According to r2SCAN+rVV10, melt-quenched amorphous (Al₂O₃)₀.₆₉₅(HfO₂)₀.₃₀₅ (remark: a learned potential made the glass) has an average Born effective charge of Al of 2.85 e, an average Born effective charge of Hf of 4.58 e and an average Born effective charge of O of -1.98 e.

According to r2SCAN+rVV10, melt-quenched amorphous (Al₂O₃)₀.₇₂₂(Ta₂O₅)₀.₁₃(ZrO₂)₀.₁₄₈ (remark: a learned potential made the glass) has an average Born effective charge of Al of 2.90 e, an average Born effective charge of O of -2.02 e, an average Born effective charge of Ta of 5.29 e and an average Born effective charge of Zr of 4.74 e.

According to r2SCAN+rVV10, a-Si30.5La3.4O66.1 (remark: a learned potential made the glass; the cells have voids) has an average Born effective charge of La of 3.68 e, an average Born effective charge of O of -1.70 e and an average Born effective charge of Si of 3.26 e.

At the r2SCAN+rVV10 level, melt-quenched amorphous La₀.₅₄Hf₀.₄₆O₁.₃₇N₀.₂₄ (remark: a learned potential made the glass) shows an average Born effective charge of Hf of 4.61 e, an average Born effective charge of La of 4.18 e, an average Born effective charge of N of -3.17 e and an average Born effective charge of O of -2.65 e.